Calculated properties

Crystal  Case  Functional  Remark  O K-edge onset energy (σ = 0.25 Mb) [eV]  Absorption-weighted mean photon energy ⟨E⟩ at the O K edge from 528 to 548 eV [eV]  Energy position of peak 1 of 3 in the O K-edge X-ray absorption near-edge structure [eV]  O K-edge absorption peak energy (2nd of 3 peaks) [eV]  Energy of the 3rd of 3 peaks in the O K-edge XAS spectrum [eV]
amorphous InGaZnO4  O atom (neighbours Zn at 1.96 Å (which has 4 O), Ga at 2.03 Å (5 O), In at 2.13 Å (5 O), In at 2.29 Å (6 O); 2.71 Å from the defect) at an O vacancy (charge +2; the missing O was bonded to 1 In, 1 Ga and 2 Zn; nearest metals Zn at 2.2 Å, Zn at 2.4 Å, In at 2.4 Å, Ga at 3.0 Å and In at 3.6 Å), 1 eV broadening, energy scale calibrated to ZnO's measured peak  LAK with a full core hole on r2SCAN geometries  such values missed their lab check; a learned potential made the glass; includes a lasting rearrangement of the glass  531.26  538.62  534.0  538.4  541.9